Crystal & Symmetry & System & Theory & Remark & Top optical phonon [cm-1] \\
\hline
C$_4$H$_{12}$F$_4$O$_2$S$_2$Sn$_2$ & P$\bar{1}$ & - & rVV10 & without LO-TO splitting & 3075 \\
ordered Ta$_{0.5}$Nb$_{0.5}$As & Imm2 & +2.4% biaxial strain in the (001) plane & PET-OMat-S (machine-learned potential) & without LO-TO splitting & 254 \\
TiW$_2$Al$_2$ & P4/mbm & - & SevenNet-l3i5 (machine-learned potential) & doubtful: it relaxed to a cell whose proportions differ from the given one's by over 8%; without LO-TO splitting & 482 \\
Ag$_3$HfRh$_8$ & P3m1 & - & PET-MAD-S 1.6 (machine-learned potential) & without LO-TO splitting & 317 \\
Ag$_2$Ir$_5$ & I4/mmm & - & PET-OMat-S (machine-learned potential) & without LO-TO splitting & 192 \\
TaFe$_4$Cd & F$\bar{4}$3m & - & MACE-MPA-0 (machine-learned potential) & without LO-TO splitting & 262 \\
NpO2F2 & R-3m & +3% uniaxial strain along [11-20], other dimensions held & rVV10 & without LO-TO splitting & 917 \\
Mg$_3$La$_2$O$_6$ & R3m & - & SevenNet-l3i5 (machine-learned potential) & without LO-TO splitting & 665 \\
MoIr$_2$Co & Cmcm & - & MACE-MPA-0 (machine-learned potential) & without LO-TO splitting & 221 \\
Na2AlGaTe4 & Pc & - & PET-OMat-S (machine-learned potential) & without LO-TO splitting & 318 \\
Mg4SeSTe2 & Aem2 & - & optPBE-vdW & without LO-TO splitting & 316 \\
Sc$_2$InSe & R$\bar{3}$m & - & PET-OMat-S (machine-learned potential) & without LO-TO splitting & 253 \\
Sr2Cu2BiSb & P-4m2 & - & SevenNet-0 (machine-learned potential) & without LO-TO splitting & 124 \\
In$_2$ZrC & P6$_3$/mmc & - & PET-OMAD-S (machine-learned potential) & doubtful: it relaxed to a cell whose proportions differ from the given one's by over 8%; without LO-TO splitting & 390 \\
Rh3Zn2 & R-3m & - & MACE-MPA-0 (machine-learned potential) & without LO-TO splitting & 182 \\
Ti$_2$MnPt$_2$CuSn$_2$ & P$\bar{4}$m2 & - & r2SCAN meta-GGA & doubtful; without LO-TO splitting & 257 \\